Calculated properties

monoclinic Ga4 S1 Se3 in Pm by r2SCAN+D3(BJ)-ATM => relative energy vs. the Cm ordering with 39% heteroatomic pairs 0.190 meV atom⁻¹